Calculated properties

An O atom (bonded to 2 In and 1 Ga; 2.73 Å from the defect) at an O vacancy holding two H (charge 0; as two H on metals; the missing O was bonded to 2 In and 2 Ga; nearest metals Ga at 1.6 Å, Ga at 1.9 Å, In at 2.9 Å, In at 3.4 Å and In at 3.5 Å) in amorphous In-Ga-Zn oxide (In:Ga:Zn = 3:2:1) was studied in DFT (r2SCAN) (remark: such values missed their lab check; a learned potential made the glass; includes a lasting rearrangement of the glass), where its C_Q(¹⁷O) equals 6.24 MHz and its quadrupolar asymmetry equals 0.27. Within PBE0-D3(BJ)/SMD//B3LYP-D4, the aqueous cleavage of the Si-O bond of SiF3-OZr(OH)3 (a cluster model of a silicate of Zr) by H3PO4 (3 further explicit waters, etchant at 1 mol/L, associative path) (remark: this method missed its lab check; rough, as its top isn't a saddle; the metal has fewer neighbors than in many solids, so may react far more easily than its film; the metal may hold too few waters; forms with a further bridge, which can be much lower, were left out) is found to have a free energy of activation ΔG_act (25 °C, max. rise from reactants or any prior minimum) of 58.8 kJ mol⁻¹ and a log10 k (Eyring, per bond, k in s⁻¹, 25 °C, 1 M etchant) of 2.5. Hf substituting for Al next to Hf substituting for Al in alpha-Al₂O₃ (charge -1, spin 1/2, about Ci symmetry, nucleus: Al with 6 O at 1.84 to 2.00 Å, 2.91 Å from the atom with the most spin, mean of 2 alike) was studied in DD-PBE0 on HSE06 geometries (remark: the isotropic part lacks core polarization), where its isotropic ²⁷Al HFCC equals 8.63 MHz and its axial part b of the aluminum-27 hyperfine interaction (A∥ = A_iso + 2b) equals 0.39 MHz. Within DD-r²SCAN, O in an interstitial position next to a Si vacancy in 4H-SiC (at the h site of Si, total magnetic moment 0 μ_B for q = 0 and 1 μ_B for q = -1) (remark: the same atoms are lower as another defect; the spin is unsure; may be a broken-symmetry spin state; such values missed their lab check) is found to have a relaxation energy in charge state 0, from the equilibrium geometry of charge state -1 of 0.59 eV, a Huang–Rhys factor in charge state 0, starting from the geometry of charge state -1 of 12, an effective phonon energy at charge 0, 0/-1 configuration coordinate of 44 meV, a relaxation energy in charge state -1, from the equilibrium geometry of charge state 0 of 0.41 eV, a Huang–Rhys factor in charge state -1, starting from the geometry of charge state 0 of 8.8 and an effective phonon energy at charge -1, 0/-1 configuration coordinate of 39 meV. A surface Hf atom (bonded to 4 O and 4 F; 2.4 Å below the adsorbate-free surface's top heavy atom; one of 3 alike) beside intact adsorbed Ta(NMe2)5 on fluorinated m-HfO₂(1̄11) at a coverage of 18.3 F atoms nm⁻² (θ = 0.76 nm⁻²) was studied in PBEsol ΔSCF on r²SCAN+rVV10 geometries (remark: its lab check passed, but had no case like this; the surface is metastable, as it has a lower form; its calibration, in a metal, may not carry over; a bond of the surface opens; less sure, as electrons probably drifted into a level that the hole pulls down; less sure for a transition metal in a compound), where its Hf 4f7/2 BE (vs. E_vac of the adsorbate-free surface, one-point calibration to experiment) equals 23.99 eV. Within r²SCAN+rVV10 on r²SCAN geometries, an extra Co atom in amorphous Si4O5N2 (mean over cells' lowest sites) (remark: not checked against measurements; a learned potential made the glass) is found to have a (2+/+) charge transition level above the VBM of 0.83 eV. The etch step (*Si)2(*SiCl)CCl → the surface without it + CCl2(g) (CCl2 leaving, with its neighbour's Cl; C in place of the reacting Si atom) on (2×1) Si(100) with one chlorine atom chemisorbed on each atom of the surface dimers (supercell cross-section 1.18 nm²) was studied in HSE06-D3(BJ)//r²SCAN+rVV10 (remark: for the first to leave a perfect terrace; its k-points omit Γ, so the gap may be too wide; other bonds change too), where its calculated post-step slab gap (thin slab, incl. surface states, free of gaseous products) equals 1.13 eV, its slab HOMO energy vs. vacuum after reaction, with any gas-phase product removed equals -6.27 eV and its vacuum-aligned lowest unoccupied level of the product slab, free of gaseous products equals -5.14 eV. Within DFT-PBEsol, intergranular diffusion of nitrogen along the Σ3(112)[11̄0] symmetrical tilt boundary of bcc tantalum (remark: the same calculation in r2SCAN missed its lab check) is found to have a segregation energy relative to the most stable site in bulk Ta (negative = favourable) of -0.42 eV. Within hybrid DFT (HSE06), Fe substituting for Ga next to Cd substituting for Ga in wurtzite GaN [P6₃mc, No. 186] (charge -1, spin 5/2, about Cs symmetry, nucleus: Ga with 4 N at 1.94 to 1.95 Å, 3.17 Å from the atom with the most spin, mean of 2 alike, the lower in isotropic coupling's size of 2 such) (remark: the isotropic part lacks core polarization) is found to have a principal value of A(⁶⁹Ga) closest to zero of 4.53 MHz, an intermediate-magnitude principal value of the ⁶⁹Ga hyperfine tensor of 5.30 MHz and a ⁶⁹Ga principal hyperfine coupling constant (largest in magnitude) of 7.41 MHz. Within HSE06 on r²SCAN geometries, an O atom (bonded to 2 In and 2 Zn; to 1 In and 3 Zn without the defect; 2.90 Å from the defect) at interstitial H (charge -1; as a hydroxyl; nearest metals Zn at 2.3 Å, Zn at 2.5 Å, In at 2.6 Å, In at 2.6 Å and In at 2.8 Å) in amorphous In-Zn-O with In:Zn = 1:2 (remark: such values missed their lab check; a learned potential made the glass; it may ionize in a larger cell; metals trap two of the electrons, and in HSE06 such forms are almost never as stable as charge +1; includes a lasting rearrangement of the glass) is found to have a C_Q(¹⁷O) of -3.17 MHz. Within r²SCAN+rVV10 on rev-vdW-DF2 geometries, an ordered monolayer of the thiol C8H18S (R-SH → RS* + ½ H2, R = octyl) on bare Mo₂N(001) in its β phase (2-molecule cell, 3.69 molecules/nm²) (remark: not checked against measurements; r2SCAN+rVV10's magnetism here may be an artefact) is found to have a work function Φ of the uncoated substrate of 3.80 eV. Within PBEsol ΔSCF on r²SCAN+rVV10 geometries, a C atom (in C8H20N2Si; bonded to 2 H, N and C; C-N 1.46 Å, C-C 1.52 Å; one of 2 alike) of reacted SiH2(NEt2)2 (split into C8H21N2Si (on Mo) and H (on Mo)) on clean (110) surface of molybdenum (θ = 0.65 nm⁻²) (remark: not checked against measurements; other products may be lower) is found to have a core-level C 1s binding-energy shift (relative to C bonded to 2 H, N and C in gaseous SiH2(NEt2)2, after adding the adsorbate-free surface's work function) of -0.84 eV. Within rev-vdW-DF2, Al(CH₃)₂* on Al/Ir-terminated IrAl(110) precovered with 7.8 Cl*/nm² (cell cross-section 1.02 nm^2) is found to have a Bader charge on the adsorbate (net) of 0.86 e, a work function shift upon adsorption of -0.15 eV and a highest harmonic vibrational frequency of the adsorbate of 3020 cm⁻¹. C on N's site next to Ge on Al's site in wurtzite AlN [P63mc] (charge -1, spin 1/2, about Cs symmetry, nucleus: Al with 4 N at 1.86 to 1.92 Å, 3.15 Å from the atom with the most spin) was studied in DD-PBE0 on HSE06 geometries (remark: this charge is never the stable one; the isotropic part lacks core polarization), where its isotropic ²⁷Al HFCC equals 14.8 MHz and its axial part b of the aluminum-27 hyperfine interaction (A∥ = A_iso + 2b) equals 1.71 MHz. aqueous-phase scission of the tantalum–oxygen bond in TaO(OH)₂-OTaO(OH)₂ (a molecular model for Ta₂O₅) by the HF₂⁻ ion (6 extra explicit H2O, [etchant] = 1 M, incoming ligand coordinates to the metal first) was studied in ωB97M-V/SMD//B3LYP-D4 (remark: this method missed its lab check; includes the metal's uptake of water; the metal may hold too few waters; forms with a further bridge, which can be much lower, were left out), where its E_elec(RC) rel. to isolated reactants equals -189.3 kJ mol⁻¹, its electronic energy of the Ta–F bond-forming first transition state with respect to the separated reactants equals -147.9 kJ mol⁻¹, its electronic energy ΔE of intermediate 1 (bond unbroken, new ligand other than H₂O on the metal centre) with respect to the free reactants equals -208.3 kJ mol⁻¹, its electronic energy of the second transition state relative to the separated reactants (Ta-F forms and 2 H transfers) equals -166.3 kJ/mol, its ΔE_el of INT2 vs. separated reactants (scissile bond intact, new non-aqua ligand on the metal) equals -244.5 kJ mol⁻¹ and its third-step (H transfer) transition-state electronic energy relative to the reactants at infinite separation equals -203.2 kJ mol⁻¹. Within PBE0-D3(BJ)//ωB97X-D3(BJ), the prereactive complex in the gas-phase abstraction reaction of Al(CH₃)₂Cl with CF₃ forming Al(CH₂)(CH₃)Cl and CHF₃ (spin multiplicity 2) (remark: not checked against measurements) is found to have a H − H(separated reactants) at 298 K of -14.3 kJ mol⁻¹. H transfer to the surface (SiHCl₃* → SiCl₃* + H*) on the Si-terminated NbSi₂(101̄2) slab with a preadsorbed Br layer of 6.5 atoms nm⁻² (cell cross-section 1.53 nm^2) was studied in harmonic transition-state theory on optB88-vdW//rev-vdW-DF2 (remark: the same calculation in rev-vdW-DF2 missed its lab check on clean surfaces' barriers; the barrier may be too high, as the path starts above the reactants' lowest state; the surface itself rearranges; the layer rearranges into a higher form than its reference, and a lower one may exist; may be too fast, as any rise to the separated fragments isn't counted), where its decadic logarithm of the reactive sticking coefficient at 300 °C in the absence of blocking by the layer equals -13.1. Within TASK, a Si vacancy near the interface of HfO2 on Si(001) (8.5 Å into the Si from interface 2, the lower (001) face of Si against HfO2, at a site bonded to 4 Si) (remark: one site in one model; a nearby site is lower; a lower state of another sort isn't counted; the same calculation in HSE06 missed its lab check) is found to have an effective correlation energy U (negative for negative-U behavior), charge state +1 of 0.36 eV, an effective correlation energy U (negative for negative-U behavior), charge state 0 of 0.84 eV and an effective correlation energy U (negative for negative-U behavior), charge state -1 of 0.24 eV. Within rev-vdW-DF2//r²SCAN+rVV10, the reaction Ta-N-H* + Ti(NMe2)4 → Ta-N-Ti(NMe2)3* + HNMe2 (next cycle's ligand exchange; following N-H* + TaCl5 → N-TaCl4* + HCl and then N-TaCl4* + NH3 → N-TaCl3(NH2)* + HCl and then N-TaCl3(NH2)* + NH3 → N-TaCl2(NH2)2* + HCl and then N-TaCl2(NH2)2* + NH3 → N-TaCl(NH2)3* + HCl and then N-TaCl(NH2)3* + NH3 → N-Ta(NH2)4* + HCl; the grafted Ta is bonded to one NH of the surface) on β-Si₃N₄(0001) terminated with 6.0 NH₂ and 6.0 NH groups per nm² (slab area 1.50 nm² per cell) (remark: r2SCAN+rVV10 missed its lab check on barriers; a lower path may exist; other bonds change too) is found to have a barrier height relative to the starting point of the path of 0.61 eV, a ΔE‡ relative to separated reactants of -0.29 eV, an activation barrier for the reverse reaction, starting from the adsorbed products of 0.51 eV and an effective activation barrier E_eff (maximum height of any state above any preceding state, desorption included) of 0.70 eV. Within spin-polarized r²SCAN+rVV10 on geometries relaxed without spin, an orthorhombic (Pca2_1) Hf₀.₅Zr₀.₅O₂(001) ferroelectric capacitor with Ti-terminated TiN(111) electrodes at zero bias (8 cation planes thick, ordered alloy, rock-salt TiN strained to fit the film, abrupt single-domain model, polarization counted from cubic fluorite, polarized from bottom to top, with one O vacancy between cation planes 2 and 3 from the bottom, on a site that is fourfold in the bulk, one per 79 Å², neutral cell) (remark: not checked against measurements; the film became distorted at an interface) is found to have an uncorrected E_vac relative to O₂ at 0 K of 6.55 eV. Within DFT (r2SCAN), Mn on Ge's site at the 90° Shockley partial in Ge [Fd-3m] (Burgers vector 1/6⟨112⟩, line along ⟨110⟩, glide plane (111), core structure: glide set, with the single-period reconstruction, one defect per 16.1 Å of line) (remark: this method missed its lab check in Si; the clean core has a lower form, which was corrected for) is found to have a segregation energy to the dislocation with E_F at VBM + 0.02 eV, sign chosen so that positive means attraction of 1.06 eV and a segregation energy to the dislocation with E_F at VBM + 0.25 eV, sign chosen so that positive means attraction of 1.09 eV. Within RPBE//r²SCAN+rVV10, the vacancy left by removing a top Fe atom (originally bonded to 5 F) and 3 F on FeF₃(011̄2) at its fivefold site (1.33 nm^2 surface supercell) (remark: not checked against measurements) is found to have a change in energy once the other metal atoms can change sites of -0.06 eV. Within DFT (r2SCAN), interstitial Ar in TaC [Fm-3m] (most stable site, Ar takes a site of C and pushes that atom out, Ar next to 6 C and 6 Ta, host C displaced off the lattice sites) (remark: rough, from a coarse k-mesh) is found to have a defect relaxation volume of 24.5 Å3. Within r²SCAN+rVV10, a shorted capacitor of polar (Pca21) Hf0.5Zr0.5O2 (001) between O-ended IrO2(100) electrodes (8 cation planes thick, ordered alloy, rutile IrO2 strained to fit the film, abrupt single-domain model, polarization counted from cubic fluorite, with 1/2 N added for each outermost cation at its top interface, polarized toward the top interface, at the interface that the polarization points away from) (remark: not checked against measurements; the film reconstructed here) is found to have a number of contacts from film Hf to electrode Ir, normalized by interface area of 6.3 per nm², a shortest Hf(film)–Ir(electrode) distance of 3.07 Å and an average Hf(film)–Ir(electrode) bond length of 3.26 Å. Within PBEsol on r²SCAN geometries, Ir substituting for Ni in nickel silicide (Ni₃Si) [Pm3̄m, No. 221] (remark: not checked against measurements) is found to have an Ir impurity formation energy, referenced to bulk Ir and bulk Ni of 0.51 eV. Within DFT (r2SCAN), the V_C–B complex in tungsten carbide (WC) [P6̄m2, No. 187] (B coordinated by 6 W and 2 C, vacancy formation energy included, B referenced to α-rhombohedral boron and removed C to elemental C) (remark: not checked against measurements) is found to have a solution energy E_sol excluding zero-point energy of 0.80 eV. Within ωB97M-V//ωB97X-D3(BJ), the gas-phase dissociative ionization e⁻ + YCl2(NHtBu) → YCl(NHtBu)⁺ (rearranged) + Cl + 2 e⁻ (remark: not checked against measurements) is found to have a thermochemical reaction threshold ΔE(0 K) of 10.94 eV. Within RPBE on rescaled rev-vdW-DF2 geometries, Ge substituting for one Ni atom at a depth of 5.0 Å in Ni/Si-terminated NiSi(010) (cell edges b₀ < a₀ < c₀) (remark: the same calculation in rev-vdW-DF2 missed its lab check on pure metals) is found to have a substitution energy ΔE_sub (Ge source: solid Ge, Ni sink: bulk ferromagnetic Ni) of 3.06 eV. Within hybrid DFT (HSE06), Mg substituting for Ga next to Al substituting for Ga in beta-Ga₂O₃ (charge 0, spin 1/2, on the Ga site with 6 O at a mean 2.00 Å and the Ga site with 6 O at a mean 2.00 Å, about C1 symmetry, nucleus: O with 3 Ga at 1.84 to 1.96 Å, 3.05 Å from the atom with the most spin) is found to have a ¹⁷O A-tensor eigenvalue of smallest magnitude of 0.24 MHz, a principal component of A(¹⁷O) with the second-largest magnitude of 0.35 MHz, a ¹⁷O principal hyperfine coupling constant (largest in magnitude) of -11.2 MHz and a core-polarization contribution to the ¹⁷O isotropic hyperfine coupling constant of 3.00 MHz. Within PBE0-D3(BJ)/SMD//B3LYP-D4, aqueous-phase B–N bond cleavage of B(NH₂)₂–NHB(NH₂)₂ by molecular HF (cluster model of boron nitride) (3 added explicit waters, c(etchant) = 1 mol/L, along the associative path) (remark: this method missed its lab check) is found to have a G(reactant complex) − G(separated reactants) at 25 °C of 3.5 kJ mol⁻¹, a G(TS1) − G(separated reactants) for B–F formation at 25 °C of 39.3 kJ mol⁻¹, a ΔG(INT1, adduct) at 25 °C relative to separated reactants of -14.5 kJ mol⁻¹, a second-intermediate free energy referenced to the free reactants (adduct, 25 °C) of 23.6 kJ mol⁻¹, a free energy of adduct intermediate IM3 with respect to the isolated reactants at 25 °C of 7.2 kJ mol⁻¹ and a relative Gibbs energy of TS4 (B-N bond breaking, 25 °C, separated reactants set to zero) of 27.7 kJ mol⁻¹. Within HSE06 on r²SCAN geometries, a Ga atom (bonded to 4 O; 2.43 Å from the defect) at an O vacancy (charge +2; the missing O was bonded to 1 Ga and 3 Zn; nearest metals Zn at 1.7 Å, Zn at 2.4 Å, Ga at 2.4 Å, Zn at 3.0 Å and Ga at 3.3 Å) in amorphous In-Ga-Zn oxide (In:Ga:Zn = 1:1:2) (remark: such values missed their lab check; a learned potential made the glass; includes a lasting rearrangement of the glass) is found to have a ⁷¹Ga quadrupolar coupling constant C_Q of 37.2 MHz. Within DFT (r2SCAN), Se substituting for O in zircon-type ZrSiO₄ is found to have a Se site-projected magnetic moment inside the PAW augmentation sphere, defect charge +5 of 0.46 μB, a Se site-projected magnetic moment inside the PAW augmentation sphere, defect charge +3 of 0.49 μB and a Se site-projected magnetic moment inside the PAW augmentation sphere, defect charge +1 of 0.47 μB.